DFT results

Ag$_2$HgO$_2$ (I4/mmm)
functional: PBE
DOS near E$_F$ (about ±0.2 eV): 0.279 states/eV per atom

RbScNb$_2$O$_6$ (I-42m), at the lattice parameters of RbScRu$_2$O$_6$
functional: PBE
DOS near E$_F$ (about ±0.2 eV): 0.542 states/eV per atom

SnSbCl (P3m1)
functional: LDA
remark: doubtful
DOS near E$_F$ (about ±0.2 eV): 0.283 states/eV per atom

SrIn2 (P63/mmc)
functional: PW91
DOS near E$_F$ (about ±0.2 eV): 0.171 states/eV per atom

PtNiCuAl$_3$ (P3m1), at the lattice parameters of CoNiCuAl$_3$
functional: PBEsol
DOS near E$_F$ (about ±0.2 eV): 0.227 states/eV per atom
direction-averaged ω$_p$: 6.026 eV
bare in-plane plasma frequency ω$_p$,ab: 6.488 eV
Drude plasma energy ħω_p along the c axis: 4.976 eV
orientation-averaged ρλ product: 12.38 10⁻¹⁶ Ω m²
in-plane ρ$_0$ × λ (⊥ c): 10.72 10⁻¹⁶ Ω m²

Mg$_3$P (Pm-3m)
functional: LDA
DOS near E$_F$ (about ±0.2 eV): 0.375 states/eV per atom
G$_{VRH}$: 18.98 GPa
Hill-averaged Young's modulus: 51.11 GPa
second-order elastic constant C$_{11}$: 71.40 GPa
second-order elastic constant C$_{12}$: 47.40 GPa
second-order elastic constant C$_{44}$: 25.81 GPa

MoReS4 (P-6m2)
functional: LDA
DOS near E$_F$ (about ±0.2 eV): 0.552 states/eV per atom

PdNi$_3$ (P4/mmm)
functional: SCAN
DOS near E$_F$ (about ±0.2 eV): 1.179 states/eV per atom
average band velocity magnitude at E$_F$: 3.023 10⁵ m/s
spin polarization near the Fermi level: -72.18 %
maximum atom-resolved spin moment: 0.796 μB